Relaxed structures from a DFT study of interstitial O near the interface of SiO2 on Si3N4

They can include metastable forms and reference structures, such as a clean host or a free molecule. Learned potentials proposed many of the starting structures, and made any amorphous part.

A periodic cell (H11N81O76Si97, charge -1, net moment 1 μB), relaxed in r2SCAN:
265
Lattice="11.3 0 0 0 11.3 0 0.0291 0.0511 25.4063" pbc="T T T"
Si 3.405 9.688 0.001
O 11.129 2.991 0.104
Si 6.992 8.563 0.208
O 6.743 10.155 0.162
O 9.137 5.891 0.3
O 10.551 10.58 0.273
Si 9.713 2.304 0.394
N 1.931 6.54 0.372
N 10.863 7.905 0.485
N 4.28 8.345 0.694
O 5.048 5.915 0.784
N 1.861 9.361 0.776
Si 5.656 11.003 0.973
Si 6.205 4.822 1.087
Si 1.972 1.416 1.225
N 8.464 3.168 1.209
Si 3.586 3.931 1.389
Si 10.098 6.63 1.378
O 3.131 0.332 1.596
N 6.352 1.092 1.571
N 9.373 0.943 1.71
N 5.191 3.557 1.77
N 6.671 7.994 1.821
Si 10.706 11.213 1.806
O 2.698 2.683 1.9
Si 7.896 1.662 1.951
N 11.299 5.538 1.999
Si 1.618 6.194 1.971
N 0.679 1.039 2.24
Si 5.062 8.485 2.248
N 2.828 5.074 2.382
N 7.214 5.318 2.403
N 5.09 10.184 2.437
Si 1.444 9.276 2.514
Si 5.652 2.179 2.737
Si 8.172 3.93 2.722
H 10.431 9.105 2.801
N 11.115 9.857 2.783
Si 7.45 6.957 2.931
N 9.209 7.145 2.87
Si 3.808 11.132 3.001
N 1.561 7.619 3.06
N 7.235 2.575 3.341
Si 11.056 4.695 3.468
H 3.495 7.359 3.502
N 2.485 10.17 3.601
N 9.569 3.925 3.726
N 4.451 7.653 3.651
N 4.497 1.295 3.764
Si 0.731 1.8 3.825
N 0.935 3.521 3.804
Si 2.449 4.313 3.856
H 9.723 1.844 4.022
N 10.492 1.371 4.467
Si 9.694 6.788 4.517
N 11.205 6.091 4.645
N 6.853 7.414 4.559
Si 1.385 6.998 4.717
N 2.451 5.742 4.755
N 2.019 1.201 4.874
N 3.486 3.591 5.017
Si 3.584 1.931 5.136
N 8.493 5.61 5.119
Si 5.261 7.29 5.119
Si 1.915 10.772 5.109
H 7.455 2.497 5.179
Si 9.067 4.062 5.425
N 0.343 10.479 5.678
Si 10.3 0.379 5.78
N 9.276 7.853 5.826
Si 7.811 6.891 5.906
N 8.078 2.768 5.951
Si 3.343 5.054 5.969
N 4.899 5.742 6.015
N 1.88 7.768 6.222
N 3.077 10.21 6.287
N 8.931 10.75 6.277
H 10.903 5.008 6.35
H 5.556 10.743 6.44
N 5.087 8.337 6.548
N 10.215 4.316 6.63
N 4.181 1.597 6.738
Si 3.377 8.585 6.81
Si 9.302 9.144 6.881
Si 4.287 11.193 7.002
N 10.747 0.906 7.326
N 2.31 5.22 7.388
Si 5.822 5.329 7.42
N 7.037 6.608 7.394
Si 0.37 10.693 7.381
Si 7.483 2.538 7.541
N 6.081 3.595 7.658
Si 1.85 6.845 7.74
N 7.71 9.218 7.748
Si 6.348 8.184 7.847
Si 7.998 10.95 7.757
N 6.814 0.92 7.937
N 10.765 9.339 7.949
Si 4.693 2.61 8.12
N 1.638 0.253 8.172
Si 10.269 3.833 8.226
N 0.606 3.201 8.282
N 3.189 7.736 8.337
Si 0.541 1.54 8.427
N 8.938 2.759 8.512
Si 1.974 4.111 8.638
N 4.23 10.887 8.729
N 4.932 5.586 8.843
N 3.282 3.142 8.919
N 0.594 6.996 8.936
N 8.891 11.211 9.207
Si 5.678 0.418 9.258
Si 0.235 8.646 9.295
Si 4.315 7.048 9.445
N 5.636 8.181 9.467
Si 2.602 10.999 9.452
Si 9.407 1.514 9.609
N 10.222 4.907 9.565
H 5.304 5.02 9.598
N 5.113 1.906 9.74
N 1.692 9.578 9.874
N 11.093 1.325 9.991
H 9.369 4.878 10.104
N 1.705 4.872 10.173
Si 0.244 5.781 10.19
N 6.476 10.682 10.317
Si 3.57 2.323 10.439
N 2.42 1.017 10.693
Si 8.062 11.208 10.694
Si 5.87 9.168 10.849
N 10.89 8.715 10.89
N 8.438 1.612 11.008
N 3.875 6.507 11.039
H 8.779 7.08 11.031
Si 0.648 0.89 11.389
Si 2.924 5.04 11.359
Si 1.165 9.233 11.465
N 3.645 3.489 11.742
N 11.146 6.277 11.827
Si 9.954 7.568 11.764
O 7.039 8.761 11.94
N 4.463 9.187 11.918
Si 3.756 7.65 12.32
N 0.944 10.696 12.282
N 8.694 10.778 12.258
N 2.024 8.021 12.389
Si 9.067 1.191 12.522
N 10.772 1.604 12.619
O 2.218 5.428 12.785
Si 1.132 6.623 12.919
O 5.577 4.734 12.952
Si 7.43 9.948 13.026
N 6.074 11.066 13.059
Si 4.496 3.535 13.287
N 9.577 8.169 13.328
Si 4.597 10.244 13.329
O 3.257 11.139 13.54
O 5.382 2.24 13.62
H 10.161 8.969 13.555
O 8.017 1.646 13.706
N 4.621 7.05 13.77
Si 1.694 10.749 13.806
Si 5.973 5.958 13.934
O 7.42 6.743 13.898
Si 6.485 1.145 13.988
Si 0.1 1.869 14.16
O 1.186 3.053 14.216
O 0.79 6.876 14.492
Si 8.378 7.929 14.531
O 0.9 0.546 14.648
O 3.576 3.723 14.659
O 1.513 9.413 14.66
N 7.543 9.437 14.678
N 4.816 9.527 14.908
O 10.231 2.138 15.218
O 6.149 5.144 15.338
Si 4.473 7.901 15.271
Si 1.483 8.007 15.44
O 6.356 0.522 15.499
Si 2.224 3.249 15.462
Si 6.239 10.181 15.661
O 2.995 7.612 15.845
O 9.073 7.704 15.967
O 2.398 1.833 16.294
O 5.558 7.351 16.376
O 1.478 4.314 16.48
Si 10.197 1.909 16.814
O 10.437 5.703 16.817
Si 6.259 5.912 16.755
O 0.715 8.226 16.828
O 8.698 1.459 17.142
Si 9.251 6.717 17.234
O 0.051 0.883 17.266
O 6.044 9.941 17.261
Si 1.66 0.837 17.414
Si 0.148 4.587 17.416
O 7.76 6.056 17.356
O 1.947 10.508 17.497
O 10.522 3.281 17.561
O 5.418 5.023 17.773
Si 1.181 9.172 18.078
Si 7.919 1.708 18.533
O 4.591 2.725 18.588
O 7.22 3.17 18.566
O 9.646 7.429 18.643
O 6.763 0.643 18.71
Si 5.743 10.725 18.663
O 2.177 1.502 18.795
Si 5.753 3.828 18.809
O 11.083 9.626 18.761
O 4.298 0.11 18.9
O 0.527 5.001 18.907
O 2.063 8.213 19.07
Si 3.709 1.574 19.327
Si 9.938 8.766 19.531
O 9.015 1.403 19.67
O 8.52 9.515 19.695
O 5.991 9.748 19.932
O 5.764 4.539 20.247
O 3.786 6.353 20.151
Si 2.455 7.274 20.363
Si 0.668 4.843 20.514
O 1.782 3.716 20.754
Si 7.352 9.752 20.816
O 3.71 1.96 20.89
O 1.235 6.33 20.891
O 10.509 8.633 21.048
Si 4.785 5.485 21.129
Si 8.946 0.896 21.21
O 10.588 4.416 21.286
O 7.646 11.227 21.463
O 10.225 11.268 21.539
O 2.835 8.276 21.562
Si 2.951 3.149 21.733
O 7.29 8.599 21.942
O 8.915 2.302 22
O 3.932 4.435 22.016
O 5.734 6.468 21.986
Si 10.811 9.869 22.094
O 1.107 10.108 22.237
Si 10.019 3.409 22.472
Si 6.823 7.313 22.835
Si 2.135 8.993 22.802
O 11.231 2.533 23.032
O 2.412 2.572 23.086
O 8.118 6.412 23.215
O 10.137 9.429 23.485
O 9.28 4.228 23.659
O 1.212 8.033 23.735
O 3.284 9.476 23.799
O 1.296 4.611 23.985
O 3.698 6.445 23.976
Si 1.101 2.873 24.135
Si 8.391 5.333 24.413
N 6.173 7.748 24.36
H 9.194 1.697 24.608
Si 2.52 5.451 24.617
O 6.969 4.791 25.019
O 1.73 1.608 25.083
Si 4.747 7.103 25.064
Si 10.036 9.228 25.083
O 3.378 4.217 25.24
O 8.584 8.61 25.327
N 4.384 11.168 25.278
Si 1.192 8.025 25.36

A periodic cell (H11N81O76Si97), relaxed in r2SCAN:
265
Lattice="11.3 0 0 0 11.3 0 0.0291 0.0511 25.4063" pbc="T T T"
Si 3.341 9.589 0.037
O 6.453 10.117 0.025
O 11.167 2.953 0.118
Si 6.95 8.572 0.184
O 9.085 5.933 0.299
O 10.62 10.597 0.254
N 4.049 11.168 0.321
Si 9.725 2.302 0.38
N 1.899 6.522 0.363
N 10.816 7.902 0.452
N 4.274 8.306 0.696
O 5.048 5.887 0.789
N 1.827 9.322 0.803
Si 6.222 4.803 1.079
Si 5.633 10.976 1.07
Si 1.936 1.441 1.162
N 8.477 3.16 1.217
Si 3.596 3.923 1.375
Si 10.075 6.633 1.377
O 3.219 0.298 1.481
N 6.373 1.059 1.581
N 9.395 0.932 1.692
N 5.2 3.534 1.757
N 6.667 7.999 1.806
Si 10.725 11.199 1.798
O 2.739 2.631 1.86
Si 7.924 1.655 1.959
N 11.274 5.527 1.99
Si 1.596 6.173 1.965
N 0.741 0.987 2.236
Si 5.052 8.43 2.262
N 2.809 5.044 2.367
N 7.216 5.313 2.401
Si 1.419 9.244 2.531
N 5.1 10.136 2.51
Si 5.664 2.172 2.737
Si 8.177 3.928 2.73
H 10.4 9.108 2.833
N 11.101 9.842 2.782
Si 7.451 6.959 2.93
N 9.206 7.152 2.867
N 1.549 7.598 3.061
Si 3.837 11.089 3.077
N 7.24 2.562 3.337
Si 11.049 4.684 3.467
H 3.544 7.176 3.488
N 4.446 7.597 3.65
N 2.463 10.196 3.577
N 4.484 1.283 3.748
N 9.569 3.909 3.738
Si 0.747 1.784 3.827
N 0.937 3.503 3.775
Si 2.446 4.304 3.858
H 9.759 1.915 4.071
N 10.504 1.342 4.438
Si 9.696 6.785 4.516
N 11.204 6.075 4.637
N 6.854 7.422 4.551
N 2.457 5.731 4.748
Si 1.385 6.983 4.725
N 2.026 1.195 4.878
N 3.491 3.583 5.007
N 8.485 5.612 5.101
Si 5.269 7.271 5.13
Si 1.911 10.769 5.127
Si 3.583 1.927 5.153
H 7.462 2.489 5.192
Si 9.062 4.072 5.441
N 0.342 10.47 5.673
Si 10.3 0.374 5.776
N 9.284 7.848 5.821
Si 7.815 6.896 5.903
N 8.089 2.764 5.955
Si 3.347 5.047 5.973
N 4.907 5.726 6.01
N 1.882 7.76 6.217
N 3.094 10.2 6.264
N 8.934 10.745 6.272
H 10.88 5.043 6.377
H 5.564 10.735 6.429
N 5.09 8.329 6.54
N 10.2 4.341 6.648
N 4.194 1.589 6.732
Si 3.383 8.573 6.809
Si 9.307 9.14 6.882
Si 4.299 11.184 7.001
N 10.754 0.907 7.314
N 2.313 5.214 7.382
Si 5.83 5.32 7.424
N 7.04 6.604 7.385
Si 0.365 10.689 7.384
Si 7.491 2.531 7.549
N 6.089 3.588 7.655
Si 1.851 6.839 7.744
N 7.714 9.212 7.74
Si 8.002 10.946 7.759
N 6.816 0.914 7.931
Si 6.354 8.179 7.852
N 10.768 9.331 7.945
Si 4.702 2.606 8.126
N 1.643 0.247 8.159
Si 10.271 3.832 8.24
N 0.609 3.2 8.271
N 3.194 7.729 8.331
Si 0.546 1.538 8.423
N 8.945 2.751 8.512
Si 1.978 4.106 8.639
N 4.233 10.88 8.721
N 4.936 5.582 8.841
N 3.286 3.135 8.912
N 0.594 6.989 8.932
N 8.897 11.206 9.203
Si 5.683 0.411 9.259
Si 0.237 8.641 9.298
Si 4.321 7.044 9.448
Si 2.603 10.995 9.45
N 5.64 8.178 9.464
Si 9.413 1.508 9.613
N 10.226 4.901 9.578
H 5.303 5.016 9.598
N 5.117 1.9 9.736
N 1.694 9.574 9.868
N 11.1 1.319 9.985
H 9.384 4.854 10.134
N 1.713 4.87 10.169
Si 0.25 5.777 10.198
N 6.484 10.675 10.309
Si 3.574 2.32 10.441
N 2.423 1.014 10.684
Si 8.069 11.203 10.695
N 10.895 8.711 10.889
Si 5.877 9.164 10.853
N 8.443 1.607 11.007
N 3.879 6.507 11.037
H 8.786 7.075 11.034
Si 0.65 0.888 11.39
Si 2.931 5.039 11.361
Si 1.171 9.231 11.466
N 3.654 3.488 11.738
N 11.155 6.276 11.83
Si 9.959 7.565 11.768
O 7.048 8.76 11.938
N 4.469 9.187 11.914
Si 3.763 7.651 12.322
N 0.95 10.695 12.279
N 8.703 10.776 12.257
N 2.031 8.021 12.389
Si 9.074 1.19 12.523
N 10.779 1.608 12.615
O 2.226 5.428 12.784
O 5.584 4.737 12.948
Si 1.14 6.623 12.924
Si 7.437 9.948 13.027
N 6.082 11.067 13.053
Si 4.507 3.537 13.287
N 9.587 8.169 13.33
Si 4.604 10.247 13.327
O 3.261 11.14 13.533
O 5.391 2.241 13.616
H 10.173 8.967 13.559
O 8.026 1.646 13.705
N 4.63 7.053 13.767
Si 1.7 10.752 13.806
Si 5.983 5.96 13.932
O 7.429 6.747 13.897
Si 6.493 1.147 13.987
Si 0.109 1.879 14.158
O 1.194 3.063 14.211
O 0.8 6.877 14.496
Si 8.386 7.931 14.533
O 0.907 0.554 14.642
O 3.586 3.731 14.655
O 1.515 9.416 14.662
N 7.55 9.439 14.677
N 4.824 9.532 14.906
O 10.241 2.155 15.216
O 6.16 5.147 15.336
Si 4.482 7.906 15.268
Si 1.494 8.011 15.443
O 6.364 0.524 15.497
Si 2.232 3.261 15.458
Si 6.248 10.183 15.659
O 3.006 7.616 15.844
O 9.08 7.714 15.97
O 2.406 1.845 16.289
O 5.571 7.359 16.371
O 1.489 4.326 16.48
Si 10.209 1.924 16.811
O 10.444 5.713 16.817
Si 6.27 5.92 16.75
O 0.734 8.227 16.838
O 8.71 1.473 17.141
Si 9.258 6.725 17.235
O 0.058 0.892 17.262
O 6.056 9.944 17.261
Si 1.666 0.849 17.404
Si 0.158 4.601 17.415
O 7.769 6.063 17.36
O 1.958 10.521 17.489
O 10.541 3.291 17.57
O 5.424 5.035 17.77
Si 1.19 9.192 18.075
Si 7.928 1.718 18.528
O 4.6 2.729 18.569
O 7.228 3.179 18.565
O 9.655 7.44 18.646
O 6.777 0.647 18.713
O 11.087 9.647 18.749
Si 5.755 10.731 18.659
O 2.185 1.509 18.789
Si 5.758 3.835 18.794
O 4.309 0.114 18.898
O 0.532 5.035 18.906
O 2.067 8.252 19.096
Si 3.719 1.581 19.308
Si 9.954 8.781 19.523
O 9.02 1.417 19.672
O 8.535 9.525 19.712
O 6.001 9.758 19.936
O 5.756 4.539 20.238
O 3.792 6.385 20.154
Si 2.465 7.309 20.377
Si 0.674 4.874 20.509
O 1.777 3.733 20.749
Si 7.36 9.766 20.818
O 3.721 1.977 20.873
O 1.252 6.354 20.909
O 10.545 8.659 21.04
Si 4.785 5.493 21.11
Si 8.947 0.914 21.209
O 10.596 4.445 21.294
O 7.654 11.238 21.476
O 2.862 8.308 21.587
O 10.233 11.295 21.553
Si 2.959 3.165 21.704
O 8.91 2.324 22
O 3.927 4.455 22.01
O 5.737 6.467 21.979
O 7.29 8.614 21.955
Si 10.826 9.894 22.084
O 1.121 10.15 22.26
Si 10.021 3.426 22.46
Si 6.831 7.307 22.811
Si 2.168 9.051 22.81
O 11.226 2.532 23.018
O 2.427 2.578 23.063
O 8.126 6.407 23.199
O 10.146 9.43 23.472
O 9.308 4.233 23.681
O 1.263 8.076 23.748
O 3.316 9.579 23.824
O 1.289 4.602 23.971
O 3.691 6.441 23.981
Si 1.113 2.866 24.087
Si 8.387 5.334 24.4
N 6.185 7.702 24.356
H 9.196 1.711 24.592
Si 2.509 5.442 24.606
O 1.739 1.565 25.021
O 6.971 4.769 25.007
Si 4.761 7.063 25.056
Si 10.035 9.269 25.067
O 3.37 4.208 25.23
Si 1.15 8.001 25.357
O 8.537 8.818 25.373

A periodic cell (H11N81O76Si97, charge +1, net moment 1 μB), relaxed in r2SCAN:
265
Lattice="11.3 0 0 0 11.3 0 0.0291 0.0511 25.4063" pbc="T T T"
O 6.509 10.179 0.088
Si 6.902 8.616 0.203
N 1.809 6.398 0.319
Si 3.071 9.688 0.264
O 4.383 0.459 0.421
O 9.001 5.837 0.389
N 10.712 7.792 0.408
O 10.467 10.533 0.357
Si 9.727 2.275 0.699
N 4.178 8.421 0.744
O 5.001 5.973 0.79
O 11.199 2.921 0.929
N 1.601 9.143 0.873
Si 1.239 1.924 1.033
Si 6.115 4.828 1.07
Si 5.696 11.043 1.135
N 3.178 11.212 1.082
N 8.416 3.142 1.318
Si 3.515 3.794 1.31
Si 10.016 6.573 1.402
N 6.461 1.061 1.71
O 2.603 2.509 1.671
N 5.132 3.512 1.715
N 6.625 8.033 1.83
N 9.36 0.909 1.87
Si 1.564 6.093 1.948
Si 10.652 11.1 1.898
N 11.226 5.5 2.02
N 0.702 0.856 2.241
Si 7.913 1.666 2.154
N 2.753 4.932 2.323
Si 5.016 8.504 2.293
N 7.11 5.325 2.415
N 5.1 10.189 2.529
Si 1.291 9.143 2.577
Si 5.596 2.173 2.721
Si 8.067 3.959 2.778
Si 3.661 11.089 2.812
Si 7.393 6.961 2.918
N 9.153 7.088 2.915
H 10.255 9.023 2.908
N 10.978 9.737 2.883
N 1.521 7.505 3.079
N 7.129 2.638 3.445
Si 11.015 4.627 3.472
H 3.492 7.29 3.515
N 2.384 10.141 3.512
N 4.325 1.29 3.587
N 4.438 7.615 3.674
Si 0.73 1.701 3.823
N 0.903 3.434 3.765
N 9.501 3.908 3.753
Si 2.422 4.241 3.842
H 9.726 1.782 4.015
N 10.49 1.328 4.481
Si 9.688 6.756 4.551
N 6.851 7.301 4.585
N 2.445 5.668 4.727
N 11.178 6.01 4.67
Si 1.369 6.911 4.73
N 1.989 1.131 4.882
N 3.462 3.524 4.998
Si 3.553 1.86 5.084
Si 5.237 7.217 5.145
Si 1.902 10.704 5.088
H 7.419 2.452 5.213
N 8.515 5.557 5.266
Si 9.045 3.954 5.44
N 0.335 10.422 5.678
Si 10.29 0.32 5.783
N 9.265 7.817 5.85
N 8.071 2.682 5.977
Si 3.323 4.985 5.961
N 4.875 5.684 6.022
Si 7.799 6.883 5.975
N 1.869 7.709 6.205
N 3.078 10.15 6.243
H 10.902 4.966 6.332
N 8.919 10.703 6.279
H 5.56 10.674 6.428
N 5.083 8.283 6.548
N 10.198 4.299 6.646
N 4.192 1.535 6.672
Si 3.366 8.535 6.796
Si 9.306 9.116 6.913
Si 4.287 11.137 6.974
N 10.74 0.873 7.312
N 2.28 5.179 7.366
Si 5.792 5.286 7.444
N 7.006 6.573 7.431
Si 0.374 10.66 7.381
Si 7.454 2.495 7.568
N 6.056 3.555 7.641
Si 1.835 6.808 7.739
N 7.703 9.178 7.757
Si 7.986 10.918 7.764
N 6.797 0.882 7.93
Si 6.332 8.157 7.88
N 10.768 9.31 7.956
Si 4.662 2.556 8.081
N 1.637 0.237 8.156
N 0.55 3.2 8.256
Si 10.22 3.832 8.285
N 3.179 7.699 8.32
Si 0.525 1.514 8.411
N 8.914 2.744 8.521
Si 1.955 4.089 8.632
N 4.218 10.855 8.701
N 3.239 3.08 8.87
N 4.897 5.55 8.858
N 0.588 6.968 8.935
N 8.887 11.195 9.201
Si 5.66 0.386 9.25
Si 0.243 8.624 9.308
Si 2.598 10.982 9.447
Si 4.297 7.027 9.457
N 5.614 8.162 9.478
Si 9.401 1.494 9.615
N 10.192 4.917 9.592
H 5.263 4.985 9.618
N 5.091 1.88 9.705
N 1.696 9.559 9.869
N 11.096 1.323 9.978
N 1.693 4.837 10.166
H 9.36 4.878 10.164
Si 0.244 5.771 10.212
N 6.471 10.662 10.3
Si 3.561 2.31 10.426
N 2.414 1.004 10.681
Si 8.053 11.196 10.695
N 10.898 8.702 10.891
Si 5.861 9.159 10.862
N 8.433 1.601 11.003
N 3.847 6.509 11.039
H 8.786 7.072 11.042
Si 0.649 0.883 11.394
Si 2.916 5.032 11.363
Si 1.17 9.227 11.474
N 3.664 3.491 11.711
N 11.157 6.271 11.84
Si 9.961 7.564 11.775
O 7.04 8.759 11.936
N 4.455 9.198 11.916
N 8.703 10.771 12.244
Si 3.756 7.657 12.328
N 0.943 10.692 12.281
N 2.025 8.023 12.403
Si 9.078 1.185 12.517
N 10.78 1.615 12.605
O 2.213 5.42 12.785
O 5.599 4.76 12.92
Si 1.139 6.625 12.947
Si 7.433 9.953 13.018
N 6.083 11.08 13.039
Si 4.53 3.554 13.263
N 9.61 8.181 13.328
Si 4.602 10.267 13.329
H 10.191 8.985 13.544
O 3.251 11.149 13.533
O 5.413 2.259 13.592
O 8.041 1.645 13.702
N 4.646 7.069 13.753
Si 1.691 10.758 13.816
Si 6.004 5.978 13.911
O 7.452 6.768 13.888
Si 6.503 1.158 13.977
Si 0.114 1.903 14.149
O 1.217 3.073 14.175
O 0.821 6.886 14.522
Si 8.409 7.952 14.53
O 0.887 0.563 14.638
O 3.606 3.757 14.622
O 1.512 9.426 14.68
N 7.566 9.454 14.661
N 4.84 9.559 14.905
O 10.264 2.223 15.213
O 6.185 5.167 15.314
Si 4.508 7.93 15.252
Si 2.253 3.284 15.422
O 6.377 0.539 15.487
Si 1.518 8.023 15.47
Si 6.28 10.196 15.648
O 3.04 7.63 15.839
O 9.12 7.765 15.963
O 2.43 1.858 16.232
O 5.632 7.407 16.326
O 1.516 4.345 16.457
Si 6.324 5.972 16.709
Si 10.238 1.993 16.811
O 10.496 5.773 16.814
O 0.796 8.234 16.887
O 8.746 1.531 17.151
Si 9.3 6.776 17.228
O 0.082 0.955 17.257
O 7.821 6.092 17.321
O 6.161 9.949 17.252
Si 1.689 0.887 17.365
Si 0.203 4.654 17.408
O 1.962 10.562 17.479
O 10.574 3.354 17.581
O 5.46 5.138 17.747
Si 1.208 9.245 18.104
O 4.68 2.784 18.33
Si 7.965 1.779 18.535
O 7.274 3.246 18.561
O 9.663 7.492 18.649
Si 5.825 10.761 18.622
O 4.367 0.15 18.735
O 6.825 0.696 18.715
O 2.258 1.571 18.723
Si 5.795 3.899 18.716
O 11.088 9.697 18.749
O 0.591 5.112 18.895
Si 3.83 1.639 19.103
O 2.089 8.379 19.186
Si 9.96 8.831 19.531
O 9.043 1.493 19.7
O 8.542 9.573 19.742
O 6.013 9.826 19.939
O 5.729 4.584 20.173
O 3.84 6.535 20.196
Si 0.741 4.955 20.495
Si 2.508 7.442 20.462
O 3.952 2.111 20.642
O 1.846 3.792 20.702
Si 7.362 9.828 20.842
O 1.319 6.421 20.939
O 10.555 8.708 21.05
Si 4.837 5.584 21.075
Si 8.952 0.977 21.23
O 10.663 4.519 21.293
Si 3.141 3.221 21.486
O 7.652 11.309 21.487
O 10.22 11.342 21.595
O 2.89 8.427 21.706
O 8.95 2.388 22.033
O 3.984 4.525 21.972
O 5.8 6.504 21.973
O 7.289 8.684 21.993
Si 10.805 9.932 22.113
O 1.087 10.217 22.323
Si 10.045 3.518 22.453
O 2.662 2.404 22.771
Si 6.822 7.38 22.855
Si 2.147 9.161 22.922
O 11.278 2.632 22.995
O 8.095 6.462 23.289
O 10.128 9.449 23.499
Si 1.415 2.867 23.652
O 9.341 4.296 23.701
O 1.476 4.549 23.739
O 1.252 8.081 23.757
O 3.679 6.522 23.977
O 3.138 9.816 24.038
Si 8.337 5.33 24.434
N 6.11 7.793 24.37
Si 2.571 5.442 24.547
H 9.585 1.81 24.752
O 1.541 1.8 24.871
O 6.916 4.749 25.023
Si 4.694 7.181 25.091
Si 9.969 9.213 25.078
O 3.42 4.207 25.168
Si 1.05 7.885 25.342
O 8.482 8.724 25.337
